{"formula": "O vacancy with added H and F near the a-SiO2/a-InGaZnO4 interface", "case": "2.2 Å deep in a-InGaZnO4, measured from interface 1", "xc": "r2SCAN", "remark": "one site in one model; shallow levels aren't counted", "stable charge across the gap of amorphous InGaZnO4 [e]": 2}